Simulation summary

When Mg$_2$AuCu$_3$ (space group R$\bar{3}$m) (under biaxial strain of +1.5% in the (0001) plane) is calculated with GGA-PBE, the volume is 16.0 Å³/atom.